Simulation summary

SnGe₃Si₂N₈ (R3m) / HSE06@PBE / calculated widest gap near the Fermi level 3.251 eV / calculated gap between filled and empty levels 3.251 eV